Computed values

compound; space group; method; remark; result
barium zinc mercury arsenide (Ba4Zn3HgAs4); P1; r2SCAN+D3(BJ)-ATM; doubtful; hole eff. mass (directional harmonic avg.) 0.875 m0
SnSr3Li4GeN6; Cm; BEEF-vdW; doubtful; hole eff. mass (directional harmonic avg.) 1.175 m0
lutetium zirconium niobium oxide (LuZr2NbO8); I-4; r²SCAN; -; hole eff. mass (directional harmonic avg.) 2.034 m0
Ga4NSbPAs; I-4; r²SCAN; -; "hole eff. mass (directional harmonic avg.) 0.557 m0; highest zone-center phonon frequency of the computed cell 518.7 1/cm; excess enthalpy over a mechanical mixture of I-42m Ga4NP2As and I-42m Ga4NSb2As 15.51 meV/atom"
magnesium zinc mercury oxide (Mg2Zn3HgO6); C2; r2SCAN+D3(BJ)-ATM; -; hole eff. mass (directional harmonic avg.) 1.080 m0
yttrium bismuth oxide (YBiO4); P2/c; PBEsol; -; "hole eff. mass (directional harmonic avg.) 2.198 m0; G_H 45.97 GPa; Young's modulus (Voigt–Reuss–Hill average) 123.6 GPa; ν_VRH 0.344; longitudinal wave velocity of the polycrystalline aggregate 5.013 km s⁻¹"
GaAgTeS; I2_12_12_1; r²SCAN; doubtful; hole eff. mass (directional harmonic avg.) 0.585 m0
Zn3STeSe; Cc; optB86b-vdW; -; hole eff. mass (directional harmonic avg.) 0.262 m0
Cd2Be5Te7; R3m; r²SCAN; -; hole eff. mass (directional harmonic avg.) 0.411 m0
francium lithium bromide (Fr2Li3Br5); C2/m; r2SCAN+D3(BJ)-ATM; -; hole eff. mass (directional harmonic avg.) 1.248 m0
Rb2PdF3Br; Amm2; r²SCAN; doubtful; hole eff. mass (directional harmonic avg.) 2.392 m0
CuAg3Br4; P-43m; r²SCAN; -; "hole eff. mass (directional harmonic avg.) 0.828 m0; excess enthalpy over a mechanical mixture of F-43m CuBr and F-43m AgBr 2.105 meV/atom"
Y2Cl2I3Br; P1; r2SCAN+D3(BJ); -; hole eff. mass (directional harmonic avg.) 1.236 m0
gold aluminum rhodium sulfide (Au3AlRh2S6); C2/m; PBEsol; -; "hole eff. mass (directional harmonic avg.) 0.721 m0; G_H 34.31 GPa; Young's modulus (Voigt–Reuss–Hill average) 93.03 GPa; highest zone-center phonon frequency of the computed cell 445.1 1/cm; excess enthalpy over a mechanical mixture of R-3m AuRhS2 and R-3m AuAlS2 -30.39 meV/atom; ν_VRH 0.356"
Sr2PtSe; P4/mmm; WC+SOC; -; hole eff. mass (directional harmonic avg.) 0.342 m0
Pb3GeS3Se; Pmmm; mBEEF; doubtful; hole eff. mass (directional harmonic avg.) 0.124 m0